DFT results

Calculations on the Pt interstitial (Pt_i) in alpha-quartz SiO2 (charge +2, atom: Pt with 4 O at 2.00 to 2.20 Å, part of the defect) with r²SCAN yield a ground-state q_Bader(Pt) of 0.91 e.
With r2SCAN+rVV10, we obtain for one platinum atom on an unsupported 1H-phase MoSe2 monolayer with one selenium vacancy on the upper side (where it lands from below) a QB(Pt) of -0.13 e, a Hirshfeld spin moment of Pt of 0.00 μ_B, a total spin moment M_tot of 0 μ_B, a nearest-neighbor Pt–Se distance of 2.37 Å and a nearest-neighbor Pt–Mo distance of 2.73 Å.